At the r2SCAN level, Ta2Nb2Co4Si3Ge (space group #121) shows a largest normal-mode wavenumber at the simulation cell's Brillouin-zone center of 373.0 cm-1 and an energy relative to the composition-weighted average of TaNbCo2Si2 and TaNbCo2Ge2 in their P-4m2 forms of -1.433 meV per atom. According to r2SCAN, MgCd2Zn5Te8 (space group #156) has a ΔHf of -0.60 eV atom⁻¹. According to r2SCAN, marcasite-type ruthenium dinitride (remark: without LO-TO splitting) has a highest phonon wavenumber at q = 0 (without LO–TO splitting) of 1019 cm-1. At the r²SCAN+SOC level, HfTaMo2C4 (space group Cmmm) shows a density of states within about 0.2 eV of the Fermi energy of 0.412 states/eV per atom. According to vdW-DF-C09, Ni3Zn3Ge (space group R-3m) has a mean atomic volume of 12.7 Å³/atom. According to HSE06, PbSi4O9 (space group #5) has a lowest zone-centre optic mode frequency (negative when imaginary) of 57.94 cm-1. According to r2SCAN, GaAlBAs3 (space group #156) has a mean atomic volume of 19.8 Å³/atom. At the r2SCAN level, TiPd3 (space group #139) shows a product of resistivity and electron mean free path in the ab plane of 17.07 10⁻¹⁶ Ω m² and a ρλ along the c-axis of 14.43 10⁻¹⁶ Ω m².